[RPBE at r2SCAN's lattice] beta-Si3N4 [P6_3/m, no. 176], P–C defect pair (P_Si–C_Si), charge +1, Cs symmetry: average distance between the defect C atom and 3 neighboring N atoms = 1.401 Å, minimum P-N bond distance at the defect site = 1.558 Å